Computed values

N_Se + N_Se (top–bottom nearest neighbors) in MoSe2 (2H, free-standing monolayer) was studied in rev-vdW-DF2 (remark: a lower bound, as the guest's own compounds aren't counted; not checked against measurements), where its formation energy of the neutral defect under Mo-rich conditions, with μ_N referenced to N2 gas equals 0.69 eV and its formation energy of the neutral defect under Se-rich conditions, with μ_N referenced to N2 gas equals 2.54 eV.